With ωB97X-D3(BJ), we obtain for gaseous ZnCl2(PMe3)⁻ (doublet, anion of: dichloro(trimethylphosphine)zinc) a Hirshfeld charge on the Zn atom of -0.01 e, a Hirshfeld charge on each Cl atom of -0.50 e, a Hirshfeld charge on the trimethylphosphine ligand of 0.01 e, a Hirshfeld spin population on the Zn atom of 0.76, a Hirshfeld spin population on each Cl atom of 0.06 and a Hirshfeld spin population on the trimethylphosphine ligand of 0.11.

With rev-vdW-DF2//r2SCAN+rVV10, we obtain for the reaction Hf(NMe2)4 → C8H23HfN4* + H* (by C-H scission; Hf(NMe2)4 = tetrakis(dimethylamido)hafnium) at a full inhibitor layer of diethyl sulfide (bound by Et2S → C2H5S* + C2H5*; 2.7 per nm²) on clean W(110) surface (cell footprint 1.48 nm²) (remark: not checked against measurements; the inhibitors move aside, over an unknown barrier) a transition-state energy (relative to the separated reactants) of 0.91 eV, an activation barrier (from the adsorbed state) of 1.54 eV, a shift of the transition-state energy by the inhibitor (inhibited less uninhibited surface, each at its best site) of 3.95 eV and a reaction energy (from the separated reactants to the adsorbed products) of 0.21 eV.

Calculations on fluorine substituting for oxygen in amorphous Ga2O3 (charge -1, as a fluoride ion, with two electrons trapped near it, with F bonded to Ga at 1.83 Å, Ga at 2.27 Å) with DFT (r2SCAN) (remark: a learned potential made the glass; the ion has left its site, so it's more like an interstitial near a neutral vacancy) yield a highest harmonic wavenumber of the defect's atoms, with the host held of 497 cm-1 and a Bader charge of that F of -0.78 e.

Calculations on chlorine at the coincidence-lattice interface of rhodium (111) with the tantalum-terminated (0001) face of WC-type TaN (interfacial solute density of one atom per 1.00 nm², 16:13 surface cells in coincidence at 13.9°, TaN side strained by 1.5% and 1.5%) with DFT (r2SCAN) (remark: not checked against measurements; an idealized interface, with no sites tried inside the TaN) yield a segregation energy from a substitutional site in bulk Rh (negative if bound) (most stable site) of -0.68 eV.